Within r²SCAN+rVV10, tetragonal BaZrS3 [I4/mcm] is found to have an enthalpy of formation of -2.16 eV/atom.

Within r²SCAN, triclinic PbTiGeO5 [P1] is found to have an enthalpy of formation of -2.28 eV/atom.

Within PBE, hexagonal Li2Rh [P6/mmm] is found to have an enthalpy of formation of -0.15 eV/atom.

Within r²SCAN+rVV10, orthorhombic Ca3P2 [Pnma] is found to have an enthalpy of formation of -1.34 eV/atom. Experimentally, Ca3P2 (phase not stated) has a formation enthalpy of -506 kJ/mol (single crystal, 298 K).

cubic La3Ga [Pm-3m] was studied in r²SCAN, where its enthalpy of formation equals -0.30 eV/atom.

Within r²SCAN, orthorhombic U2WRuB8 [Amm2] (without spin polarization) is found to have an enthalpy of formation of -0.52 eV/atom.

Within r²SCAN, cubic NaHfFeH6 [F-43m] is found to have an enthalpy of formation of -0.26 eV/atom.

Cs4GeI3Br3 [R3c] was studied in r²SCAN+rVV10, where its enthalpy of formation equals -1.52 eV/atom.